| Formula | Symmetry | System | Theory | Result |
|---|---|---|---|---|
| tetragonal RhNi5Al6 | P4/mmm | silicon replacing aluminum (site 1 of 3), doped with 16.7% silicon | PBE | density of electronic states g(E) within roughly 0.4 eV on either side of the Fermi level 0.379 states/eV per atom |
| tetragonal HfTiNbN3 | I4mm | neutral niobium antisite on the titanium site, supercell of 30 atoms | r2SCAN+rVV10 | density of electronic states g(E) within roughly 0.4 eV on either side of the Fermi level 0.329 states/eV per atom |
| ordered HfTe1.5S1.5 | - | isolated sheet | PBE | density of electronic states g(E) within roughly 0.4 eV on either side of the Fermi level 0.194 states/eV per atom |
| tetragonal BaFe2PAs | I4mm | cesium replacing barium, 1 out of 5 | r2SCAN | density of electronic states g(E) within roughly 0.4 eV on either side of the Fermi level 0.708 states/eV per atom |
| trigonal TaNb2V3N6 | P31m | - | PBEsol | density of electronic states g(E) within roughly 0.4 eV on either side of the Fermi level 0.560 states/eV per atom; mixing enthalpy with respect to P3m1 NbVN2 and P3m1 TaVN2 -0.551 meV atom⁻¹ |
| hexagonal TiMoTe4 | P-6m2 | antimony replacing tellurium (next to 3 Mo), doped with 6.25% antimony | vdW-DF-C09 | density of electronic states g(E) within roughly 0.4 eV on either side of the Fermi level 0.525 states/eV per atom |
| tetragonal Ba2TiRuO6 | P4/mmm | bismuth replacing titanium, 1 out of 4 | r2SCAN | density of electronic states g(E) within roughly 0.4 eV on either side of the Fermi level 0.204 states/eV per atom; spin polarisation near the Fermi level -63.54 %; cell spin magnetic moment 9.545 Bohr magnetons; highest spin moment of any atom 1.317 Bohr magnetons |
| rock-salt InTe | - | neutral indium antisite on the tellurium site, supercell of 32 atoms | r2SCAN | density of electronic states g(E) within roughly 0.4 eV on either side of the Fermi level 0.394 states/eV per atom |
| orthorhombic CuIrAl | Pmmm | neutral interstitial carbon atom, supercell of 24 atoms | PBEsol | density of electronic states g(E) within roughly 0.4 eV on either side of the Fermi level 0.321 states/eV per atom |
| orthorhombic ordered Zr0.5Ti0.5Si2 | F222 | hafnium replacing zirconium, doped with 25% hafnium | LDA | density of electronic states g(E) within roughly 0.4 eV on either side of the Fermi level 0.357 states/eV per atom |
| monoclinic MgMo4Al | C2/m | neutral aluminum antisite on the magnesium site, supercell of 36 atoms | r2SCAN+rVV10 | density of electronic states g(E) within roughly 0.4 eV on either side of the Fermi level 0.686 states/eV per atom |
| orthorhombic Ti2NbVSi8 | C222 | - | PBEsol | density of electronic states g(E) within roughly 0.4 eV on either side of the Fermi level 0.319 states/eV per atom; mixing enthalpy with respect to F222 TiVSi4 and F222 TiNbSi4 1.682 meV atom⁻¹ |
| monoclinic In2BAs3 | Cm | - | PBEsol | density of electronic states g(E) within roughly 0.4 eV on either side of the Fermi level 0.050 states/eV per atom |
| orthorhombic Ni6CuIn5 | Pmm2 | - | revPBE | density of electronic states g(E) within roughly 0.4 eV on either side of the Fermi level 0.522 states/eV per atom |
| tetragonal WMoGe2Si2 | P4mm | neutral germanium antisite on the silicon site (next to 5 Ge, 4 Mo and 1 W), supercell of 24 atoms | PBEsol | density of electronic states g(E) within roughly 0.4 eV on either side of the Fermi level 0.196 states/eV per atom |
| hexagonal Ti4AlGeC2 | P-6m2 | biaxially strained by -1.2% in the ordered crystal's own (0001) plane | PBE | density of electronic states g(E) within roughly 0.4 eV on either side of the Fermi level 0.407 states/eV per atom |